DFT results

At the r2SCAN+rVV10 level, tetragonal Ba4Co2Se4I5 (I4/m) shows a total spin magnetic moment with spin-orbit coupling of 1.00 μB per formula unit. At the r2SCAN+rVV10 level, FrTbCdSe3 (Cmcm) shows an average electron effective mass of 0.27 m₀. According to r2SCAN, tetragonal Ca2MgZn3Si4 (P-4m2) has an electric field gradient Vzz at Ca of 1.17 ×10²¹ V/m², an EFG asymmetry (Ca) of 0.43, an absolute value of the nuclear quadrupole coupling constant of calcium of 1.15 MHz, a highest ν_NQR(Ca) of 0.242 MHz, an electric field gradient Vzz at Mg of -0.89 ×10²¹ V/m² and an EFG asymmetry (Mg) of 0.00. At the r2SCAN level, monoclinic Bi5TiNbWO15 (C2) shows a 4d orbital population per Nb atom (occupied states) of 2.5, a mean energy of the filled niobium 4d states measured from the valence band edge of -3.88 eV, a 5d orbital population per W atom (occupied states) of 3.1, a mean energy of the filled tungsten 5d states measured from the valence band edge of -4.75 eV, a 2p orbital population per O atom (occupied states) of 4.9 and a mean energy of the filled oxygen 2p states measured from the valence band edge of -2.61 eV. At the r2SCAN level, LiCdScCl6 (P-31c) shows an n-type DOS effective mass of 19 m₀, an effective density of states at the conduction band edge at 300 K of 2.1e+21 cm^-3, an energy separation between the two lowest conduction bands of 0.00 eV, a mh* of 5.1 m₀, a hole DOS mass mdh of 7.6 m₀ and a Nv at 300 K of 5.2e+20 cm^-3. According to r2SCAN, orthorhombic EuSeO4 (Cmcm) has a density of states at the Fermi level of 0.24 per eV per atom. At the r2SCAN level, cubic Pd6Ag2P (Fm-3m) shows a Pd 4d PDOS at EF (states/eV/Pd atom) of 0.25, an Ag 4d PDOS at EF (states/eV/Ag atom) of 0.092 and a P 3p PDOS at EF (states/eV/P atom) of 0.37. At the r2SCAN+rVV10 level, hexagonal perovskite cesium copper trichloride (P6_122) shows a conduction-band effective mass parallel to the ab plane of 21 m₀ and an electron effective mass along c of 11 m₀. According to r2SCAN, Fe4RhPt (F-43m) has a mean Fe Bader volume of 10.4 Å^3, a mean Rh Bader volume of 16.3 Å^3 and a mean Pt Bader volume of 18.8 Å^3. At the r2SCAN level, monoclinic Ba2Hg3Sn (Cm) shows a CIE 1976 lightness of 78, a colour parameter a* of 3, a yellowness (b*) of 1 and a C* value in CIELAB color space of 3. According to r2SCAN, monoclinic La3MgC4 (C2/m) has an electric field gradient Vzz at Mg of -1.58 ×10²¹ V/m², an EFG asymmetry (Mg) of 0.24, an absolute value of the nuclear quadrupole coupling constant of magnesium of 7.61 MHz, a highest ν_NQR(Mg) of 2.26 MHz, an electric field gradient Vzz at C of -3.49 ×10²¹ V/m² and an EFG asymmetry (C) of 0.37. According to HSE06, rhombohedral ordered Sn0.25Ge0.75Te (R3m) has a calculated energy gap of 0.22 eV. At the r2SCAN level, tetragonal Ca2PdAu3Ga4 (P-4m2) shows a ħω_p of 5.16 eV, a Fermi velocity vF (rms) of 7.23 ×10⁵ m/s, a figure of merit ρ0λ of 14.0 ×10⁻¹⁶ Ω m², a lowest Drude plasma frequency of 2.48 eV, a maximum plasma energy ħω_p of 6.07 eV and a resistivity scaling figure of merit ρλ for the best axis of 10.2 ×10⁻¹⁶ Ω m². According to r2SCAN+rVV10, monoclinic Rb3ThNp2S6 (C2/m) has a magnetic moment of 0.00 μ_B/atom. At the r2SCAN+U level, monoclinic CaCrP4O12 (C2/c) shows a volume per atom of 13.2 Å³/atom. At the r2SCAN+rVV10 shifted to the HSE06 gap level, orthorhombic NH4H2PO2 (Cmme) shows a refractive index na at 589 nm of 1.62, a n (E ∥ b, λ = 589 nm) of 1.64 and a refractive index nc at 589 nm of 1.62. At the r2SCAN+U level, clinopyroxene CaMnGe2O6 shows an n-type DOS effective mass of 0.40 m₀, an effective density of states at the conduction band edge at 300 K of 6.3e+18 cm^-3, a separation between the lowest conduction band and the next one of the same spin of 1.83 eV, a mh* of 3.8 m₀, a hole DOS mass mdh of 5.9 m₀ and a Nv at 300 K of 3.6e+20 cm^-3. According to r2SCAN, trigonal Eu3MgTa2O9 (P-3m1) has a mh* (ab plane) of 31 m₀. At the r2SCAN level, Ta3W2Mo3 (Pmmm) shows a spectral extent of optical hyperbolicity of 0.00 eV and an average interband contribution to Im(ε) in the 800–2500 nm range of 33. At the HSE06 level, orthorhombic Tl2PbCu(NO2)6 (Fmmm) shows a calculated energy gap of 2.19 eV. According to r2SCAN+rVV10, LiPu2Br6 (P-31m) has an electric field gradient Vzz at Li of 0.00 ×10²¹ V/m², an electric field gradient Vzz at Br of -4.02 ×10²¹ V/m², an EFG asymmetry (Br) of 0.10, an absolute value of the nuclear quadrupole coupling constant of bromine of 30.0 MHz and a highest ν_NQR(Br) of 15.0 MHz. According to r2SCAN, KScH2As2O8 (C2/c) has a hole mass along an axis tilted 5° from [101] of 11 m₀, a b-axis hole effective mass of 19 m₀ and a mh* along [10−1] of 29 m₀. According to r2SCAN, tetragonal Cu2AuPS4 (I-42m) has a mean Bader effective charge QB of Cu of 0.57 e, a mean Bader effective charge QB of Au of 0.22 e, a mean Bader effective charge QB of P of 1.25 e and a mean Bader effective charge QB of S of -0.65 e. At the r2SCAN level, orthorhombic ZrMn4Ge6 (Fmm2) shows a Zr 4d PDOS at EF (states/eV/Zr atom) of 0.73, a Mn 3d PDOS at EF (states/eV/Mn atom) of 0.88, a Ge 4s PDOS at EF (states/eV/Ge atom) of 0.027 and a Ge 4p PDOS at EF (states/eV/Ge atom) of 0.25. At the r2SCAN level, tetragonal Sc2Ni2Pd (P4/mbm) shows a Sc 3d PDOS at EF (states/eV/Sc atom) of 0.52, a Ni 3d PDOS at EF (states/eV/Ni atom) of 0.34 and a Pd 4d PDOS at EF (states/eV/Pd atom) of 0.17. At the r2SCAN level, Hf2CrCo3 (R-3m) shows a magnetic moment of 0.88 μ_B/atom. At the r2SCAN+rVV10 level, monoclinic C6H6BFO2 (P2_1/c) shows a bulk modulus B0 of 15 GPa. According to r2SCAN, trigonal TiMnAs2 (P-3m1) has a volume magnetization μ0M of 0.70 T and a P(EF) of -1 %. At the r2SCAN with spin–orbit coupling level, monoclinic Li2CeS3 (C2/c) shows a hole-band spin splitting of 0.00 meV, a spin-splitting coefficient αVB of 0.00 eV Å, a CB spin splitting of 0.00 meV and a spin-splitting coefficient αCB of 0.00 eV Å. At the r2SCAN level, Sr3ScSn2O9 (P-3m1) shows a mean-field estimate of the ordering temperature of 95 K, a Weiss temperature of 95 K and a magnon bandwidth of 650 meV. According to r2SCAN+U+rVV10 shifted to the HSE06 gap, CoCl2·H2O (Pna21) has a long-wavelength refractive index of 1.75, an optical dielectric constant of 3.08, a RI at 589 nm of 1.78, a birefringence Δn at long wavelengths of 0.026, a birefringence (λ = 589 nm) of 0.028 and an Abbe number (νd) of 41. At the r2SCAN level, hexagonal AgAu3 (P6_3/mmc) shows an electric field gradient Vzz at Ag of -0.24 ×10²¹ V/m² and an EFG asymmetry (Ag) of 0.00.